We ran r²SCAN+rVV10 on one HF molecule on defect-free suspended single-layer InSe (permeation TS) (remark: bonds of the sheet break open; the molecule splits and forms again on the way) and found that its mean in-plane outward displacement of the nearest Se atoms from the guest (pore widening) is 1.05 Å, its mean in-plane outward displacement of the nearest In atoms from the guest (pore widening) is 0.38 Å, its largest shift in position of a sheet atom is 1.32 Å, its sheet deformation energy is 2.08 eV and its magnetic moment from the integrated net spin density is 0.00 μB.
We ran r²SCAN+rVV10 on a lone CO₂ molecule on a free-standing h-BN monolayer with a nine-atom triangular hole (six B, three N) whose 9 edge atoms are each capped by a single H (permeation TS) and found that its mean in-plane outward displacement of the nearest H atoms from the guest (pore widening) is 0.07 Å and its mean in-plane outward displacement of the nearest N atoms from the guest (pore widening) is 0.05 Å.